Within r2SCAN, pyrite-type SiN2 is found to have a fixed-lattice el-ph contribution to dE_g/dT at 300 K of -0.34 meV/K, an explicit (electron-phonon) part of the zero-point shift of Eg of -671 meV and a fixed-lattice el-ph ΔEg(300 K) including ZPR of -702 meV.

Within r2SCAN, Ca2GeO4 in No. 62 is found to have a dE_g/dT at 300 K of -0.92 meV/K, a zero-point renormalization of the band gap of -596 meV, a band-gap renormalisation ΔEg at T = 300 K of -741 meV, a band gap shift ΔEg at 300 K relative to 0 K of -145 meV and an average ion-clamped dielectric constant of 3.00.

Within r2SCAN, TiSn3O8 in No. 71 is found to have a dE_g/dT at 300 K of -0.37 meV/K, a zero-point renormalization of the band gap of -441 meV, a band-gap renormalisation ΔEg at T = 300 K of -484 meV, a band gap shift ΔEg at 300 K relative to 0 K of -43 meV and an average ion-clamped dielectric constant of 4.70.

CdIn2Se4 in No. 121 was studied in r2SCAN, where its fixed-lattice el-ph contribution to dE_g/dT at 300 K equals -0.49 meV/K, its explicit (electron-phonon) part of the zero-point shift of Eg equals -61 meV and its fixed-lattice el-ph ΔEg(300 K) including ZPR equals -176 meV.

Within r2SCAN, alpha-Li7VN4 is found to have a dE_g/dT due to thermal expansion at 300 K of -0.15 meV/K, a lattice expansion contribution to the zero-point renormalization of the band gap of -47 meV and a band gap shift at 300 K due to zero-point and thermal lattice expansion of -73 meV.

MgZn2S3 in No. 36 was studied in r2SCAN, where its fixed-lattice el-ph contribution to dE_g/dT at 300 K equals -0.57 meV/K, its explicit (electron-phonon) part of the zero-point shift of Eg equals -142 meV and its fixed-lattice el-ph ΔEg(300 K) including ZPR equals -257 meV.

Within r2SCAN, MgBe2Se3 in Cc is found to have a fixed-lattice el-ph contribution to dE_g/dT at 300 K of -0.44 meV/K, an explicit (electron-phonon) part of the zero-point shift of Eg of -160 meV and a fixed-lattice el-ph ΔEg(300 K) including ZPR of -237 meV.

Within r2SCAN, half-Heusler TiPtSn is found to have a fixed-lattice el-ph contribution to dE_g/dT at 300 K of -0.17 meV/K, an explicit (electron-phonon) part of the zero-point shift of Eg of -29 meV and a fixed-lattice el-ph ΔEg(300 K) including ZPR of -65 meV.

Within r2SCAN, HfAuIn in No. 216 is found to have a dE_g/dT at 300 K of -0.21 meV/K, a zero-point renormalization of the band gap of -21 meV, a band-gap renormalisation ΔEg at T = 300 K of -69 meV, a band gap shift ΔEg at 300 K relative to 0 K of -48 meV and an average ion-clamped dielectric constant of 18.80.

Zn2Mo3O8 in No. 186 was studied in r2SCAN, where its dE_g/dT at 300 K equals -0.71 meV/K, its zero-point renormalization of the band gap equals -630 meV, its band-gap renormalisation ΔEg at T = 300 K equals -738 meV, its band gap shift ΔEg at 300 K relative to 0 K equals -108 meV and its average ion-clamped dielectric constant equals 6.20.

scheelite-type CaMoO4 was studied in r2SCAN, where its fixed-lattice el-ph contribution to dE_g/dT at 300 K equals -0.90 meV/K, its explicit (electron-phonon) part of the zero-point shift of Eg equals -636 meV and its fixed-lattice el-ph ΔEg(300 K) including ZPR equals -777 meV.

Within r2SCAN, Cd7ZnTe8 in No. 216 is found to have a fixed-lattice el-ph contribution to dE_g/dT at 300 K of -0.26 meV/K, an explicit (electron-phonon) part of the zero-point shift of Eg of -38 meV and a fixed-lattice el-ph ΔEg(300 K) including ZPR of -101 meV.

Within r2SCAN, rhombohedral AlF3 is found to have a fixed-lattice el-ph contribution to dE_g/dT at 300 K of -1.05 meV/K, an explicit (electron-phonon) part of the zero-point shift of Eg of -967 meV and a fixed-lattice el-ph ΔEg(300 K) including ZPR of -1124 meV.

orthorhombic Ba2SiO4 in No. 62 was studied in r2SCAN, where its fixed-lattice el-ph contribution to dE_g/dT at 300 K equals -1.10 meV/K, its explicit (electron-phonon) part of the zero-point shift of Eg equals -517 meV and its fixed-lattice el-ph ΔEg(300 K) including ZPR equals -720 meV.

Within r2SCAN, WSeS in No. 164 is found to have a fixed-lattice el-ph contribution to dE_g/dT at 300 K of -0.16 meV/K, an explicit (electron-phonon) part of the zero-point shift of Eg of -27 meV and a fixed-lattice el-ph ΔEg(300 K) including ZPR of -60 meV.

Within r2SCAN, MgCdSe2 in No. 160 is found to have a fixed-lattice el-ph contribution to dE_g/dT at 300 K of -0.58 meV/K, an explicit (electron-phonon) part of the zero-point shift of Eg of -86 meV and a fixed-lattice el-ph ΔEg(300 K) including ZPR of -221 meV.

LiGe2N3 in No. 36 was studied in r2SCAN, where its dE_g/dT at 300 K equals -0.76 meV/K, its zero-point renormalization of the band gap equals -410 meV, its band-gap renormalisation ΔEg at T = 300 K equals -524 meV, its band gap shift ΔEg at 300 K relative to 0 K equals -114 meV and its average ion-clamped dielectric constant equals 4.80.

Within r2SCAN, TcP3 in No. 62 is found to have a dE_g/dT due to thermal expansion at 300 K of 0.01 meV/K, a lattice expansion contribution to the zero-point renormalization of the band gap of 3 meV and a band gap shift at 300 K due to zero-point and thermal lattice expansion of 5 meV.

MgZn3S4 in No. 121 was studied in r2SCAN, where its dE_g/dT at 300 K equals -0.59 meV/K, its zero-point renormalization of the band gap equals -153 meV, its band-gap renormalisation ΔEg at T = 300 K equals -265 meV, its band gap shift ΔEg at 300 K relative to 0 K equals -112 meV and its average ion-clamped dielectric constant equals 5.00.

Within r2SCAN, stannite Cu2BeSnS4 is found to have a dE_g/dT at 300 K of -0.16 meV/K, a zero-point renormalization of the band gap of -73 meV, a band-gap renormalisation ΔEg at T = 300 K of -92 meV, a band gap shift ΔEg at 300 K relative to 0 K of -19 meV and an average ion-clamped dielectric constant of 8.90.

Ca2SnO4 in No. 55 was studied in r2SCAN, where its dE_g/dT at 300 K equals -0.87 meV/K, its zero-point renormalization of the band gap equals -506 meV, its band-gap renormalisation ΔEg at T = 300 K equals -642 meV, its band gap shift ΔEg at 300 K relative to 0 K equals -136 meV and its average ion-clamped dielectric constant equals 3.70.

Na2TiI6 in No. 14 was studied in r2SCAN, where its fixed-lattice el-ph contribution to dE_g/dT at 300 K equals -0.74 meV/K, its explicit (electron-phonon) part of the zero-point shift of Eg equals -131 meV and its fixed-lattice el-ph ΔEg(300 K) including ZPR equals -295 meV.

Within r2SCAN, AgAlTe2 in No. 122 is found to have a fixed-lattice el-ph contribution to dE_g/dT at 300 K of -0.23 meV/K, an explicit (electron-phonon) part of the zero-point shift of Eg of -41 meV and a fixed-lattice el-ph ΔEg(300 K) including ZPR of -90 meV.

Ta3N5 in No. 63 was studied in r2SCAN, where its fixed-lattice el-ph contribution to dE_g/dT at 300 K equals -0.05 meV/K, its explicit (electron-phonon) part of the zero-point shift of Eg equals -148 meV and its fixed-lattice el-ph ΔEg(300 K) including ZPR equals -152 meV.

RhAsS in Pca21 was studied in r2SCAN, where its dE_g/dT at 300 K equals -0.38 meV/K, its zero-point renormalization of the band gap equals -78 meV, its band-gap renormalisation ΔEg at T = 300 K equals -148 meV, its band gap shift ΔEg at 300 K relative to 0 K equals -70 meV and its average ion-clamped dielectric constant equals 16.30.

monoclinic SrBiO3 was studied in r2SCAN, where its dE_g/dT due to thermal expansion at 300 K equals -0.03 meV/K, its lattice expansion contribution to the zero-point renormalization of the band gap equals -6 meV and its band gap shift at 300 K due to zero-point and thermal lattice expansion equals -12 meV.

Within r2SCAN, BaCu2Se2 in No. 62 is found to have a dE_g/dT at 300 K of -0.17 meV/K, a zero-point renormalization of the band gap of -50 meV, a band-gap renormalisation ΔEg at T = 300 K of -81 meV, a band gap shift ΔEg at 300 K relative to 0 K of -31 meV and an average ion-clamped dielectric constant of 9.00.

Within r2SCAN, PbSbO2I in No. 63 is found to have a fixed-lattice el-ph contribution to dE_g/dT at 300 K of -0.46 meV/K, an explicit (electron-phonon) part of the zero-point shift of Eg of -191 meV and a fixed-lattice el-ph ΔEg(300 K) including ZPR of -273 meV.

Within r2SCAN, Li7NbO6 in No. 146 is found to have a fixed-lattice el-ph contribution to dE_g/dT at 300 K of -0.77 meV/K, an explicit (electron-phonon) part of the zero-point shift of Eg of -860 meV and a fixed-lattice el-ph ΔEg(300 K) including ZPR of -970 meV.

MgCd3Te4 in No. 38 was studied in r2SCAN, where its fixed-lattice el-ph contribution to dE_g/dT at 300 K equals -0.39 meV/K, its explicit (electron-phonon) part of the zero-point shift of Eg equals -45 meV and its fixed-lattice el-ph ΔEg(300 K) including ZPR equals -141 meV.

Cu2O in No. 224 was studied in r2SCAN, where its fixed-lattice el-ph contribution to dE_g/dT at 300 K equals -0.26 meV/K, its explicit (electron-phonon) part of the zero-point shift of Eg equals -47 meV and its fixed-lattice el-ph ΔEg(300 K) including ZPR equals -108 meV.

AgInP2Se6 in No. 163 was studied in r2SCAN, where its fixed-lattice el-ph contribution to dE_g/dT at 300 K equals -0.40 meV/K, its explicit (electron-phonon) part of the zero-point shift of Eg equals -77 meV and its fixed-lattice el-ph ΔEg(300 K) including ZPR equals -162 meV.